As3Ba(1 0 0) surface (P2_1/c, #14), 12.9 Å film by hybrid DFT (HSE06) -> calculated Eg 1.70 eV
C2Sc3 (P-3m1, #164) by rMS-RPBEl -> density of states within about 0.4 eV of the Fermi energy 0.401 states/eV per atom
C3Hf2Zr (I4/mmm, #139) by DFT (r2SCAN) -> unit-cell parameter a 3.298 Å, lattice parameter c 13.99 Å, theoretical density 10.56 g/cm³, avg. NN distance rNN 2.318 Å, minimum distance between any two atoms 2.311 Å
BiCu2InSe4 (I-42m, #121), Ti-on-Bi substitution, 1 in 4 by MACE-MPA-0 (machine-learned potential) -> substitution energy -1.75 eV